DFT results

Compound, Symmetry, Case, Theory, Remark, E_form [eV]
In4PAsSb2, P-4m2, "neutral In-on-Sb antisite, 32-atom cell, from the pure elements", HSE06, doubtful: it includes the strain energy of another functional's geometry, 1.75
Sc3Ir3BGe2, "P31m, No. 157", "neutral B-on-Ge antisite, 27-atom supercell, referenced to the pure elements", r²SCAN, -, 1.07
Al4PAsSb2, "R3m, No. 160", "neutral vacancy on the Sb sublattice (site 1 of 2), 32-atom supercell, referenced to the pure elements", PBEsol, doubtful, 2.90
Hf3S2SeTe3, "Cm, No. 8", "neutral Te-on-S antisite (site 2 of 2), 27-atom supercell, referenced to the pure elements", HSE06+D3(BJ), doubtful: it includes the strain energy of another functional's geometry, 1.17
CdZn3S3Te, "R3m, No. 160", "neutral Cd-on-Zn antisite, 32-atom supercell, referenced to the pure elements", PBEsol, -, 0.28
BeHg3S4, "Cm, No. 8", "neutral H in an interstitial position, 32-atom supercell, referenced to the pure elements", PET-OMat-S+D3(BJ) (machine-learned potential), -, 0.27
Zr2ZnSi, "Amm2, No. 38", "neutral vacancy on the Si sublattice, 28-atom supercell, referenced to the pure elements", r²SCAN, -, 3.77
K4CdBr6, R-3c, "neutral Cu interstitial, 44-atom cell, from the pure elements", PBEsol, -, 2.79
Ga7As6Sb, "Cm, No. 8", "neutral Sb-on-As antisite (site 5 of 6), 42-atom supercell, referenced to the pure elements", HSE06, doubtful: it includes the strain energy of another functional's geometry, 0.63
HfZr2Rh2NiAl3, "Cm, No. 8", "neutral Hf-on-Rh antisite, 27-atom supercell, referenced to the pure elements", r²SCAN, -, 3.67
Hg2Zn5Se2Te5, P1, "neutral Hg vacancy (next to 1 Se and 3 Te), 28-atom cell, from the pure elements", HSE06, doubtful: it includes the strain energy of another functional's geometry, 2.23
Ge2SSe, "P3m1, No. 156", "neutral vacancy on the Ge sublattice (site 5 of 6), 48-atom supercell, referenced to the pure elements", PBEsol, doubtful, 0.23